Simulation summary

Calculations on Ba₂MgSbAs [Cmc2₁, orthorhombic] with r²SCAN+rVV10 yield a Ba rms displacement from equilibrium along a, ⟨u_a²⟩^(1/2), at 298 K of 0.114 Å, a square root of the b-axis mean-square displacement of Ba at 298 K of 0.119 Å, a Ba c-axis RMS displacement at 298 K of 0.130 Å, a Mg rms displacement from equilibrium along a, ⟨u_a²⟩^(1/2), at 298 K of 0.101 Å, a square root of the b-axis mean-square displacement of Mg at 298 K of 0.128 Å and a Mg c-axis RMS displacement at 298 K of 0.135 Å.
Calculations on MgGeO3 [Pbca] with r2SCAN yield an O rms displacement from equilibrium along a, ⟨u_a²⟩^(1/2), at 298 K of 0.077 Å, a square root of the b-axis mean-square displacement of O at 298 K of 0.080 Å and an O c-axis RMS displacement at 298 K of 0.081 Å.
With r2SCAN, we obtain for Dy₂O₂(CN₂) [P3̄m1, trigonal] a N c-axis RMS displacement at 298 K of 0.074 Å and a N RMS displacement ⊥ c at 298 K of 0.109 Å.
With r2SCAN, we obtain for Y₅ScN₆ [C2/m, monoclinic] an Y rms displacement from equilibrium along a, ⟨u_a²⟩^(1/2), at 298 K of 0.058 Å, a square root of the b-axis mean-square displacement of Y at 298 K of 0.058 Å, an Y c-axis RMS displacement at 298 K of 0.058 Å, a Sc rms displacement from equilibrium along a, ⟨u_a²⟩^(1/2), at 298 K of 0.074 Å, a square root of the b-axis mean-square displacement of Sc at 298 K of 0.075 Å and a Sc c-axis RMS displacement at 298 K of 0.074 Å.
With r2SCAN, we obtain for MgZnPtO4 [Imma] a Mg rms displacement from equilibrium along a, ⟨u_a²⟩^(1/2), at 298 K of 0.069 Å, a square root of the b-axis mean-square displacement of Mg at 298 K of 0.070 Å, a Mg c-axis RMS displacement at 298 K of 0.073 Å, a Zn rms displacement from equilibrium along a, ⟨u_a²⟩^(1/2), at 298 K of 0.085 Å, a square root of the b-axis mean-square displacement of Zn at 298 K of 0.067 Å and a Zn c-axis RMS displacement at 298 K of 0.075 Å.
Calculations on Sr₅SnSe₆ [C2/m, monoclinic] with r²SCAN+rVV10 yield a Se rms displacement from equilibrium along a, ⟨u_a²⟩^(1/2), at 298 K of 0.101 Å, a square root of the b-axis mean-square displacement of Se at 298 K of 0.101 Å and a Se c-axis RMS displacement at 298 K of 0.102 Å.
With r2SCAN, we obtain for sinoite (disilicon dinitride oxide) a N rms displacement from equilibrium along a, ⟨u_a²⟩^(1/2), at 298 K of 0.078 Å, a square root of the b-axis mean-square displacement of N at 298 K of 0.059 Å and a N c-axis RMS displacement at 298 K of 0.056 Å.
Calculations on Ca3BN3 [P4/mmm] with r2SCAN yield a Ca c-axis RMS displacement at 298 K of 0.084 Å, a Ca RMS displacement ⊥ c at 298 K of 0.082 Å, a B c-axis RMS displacement at 298 K of 0.093 Å, a B RMS displacement ⊥ c at 298 K of 0.080 Å, a N c-axis RMS displacement at 298 K of 0.091 Å and a N RMS displacement ⊥ c at 298 K of 0.093 Å.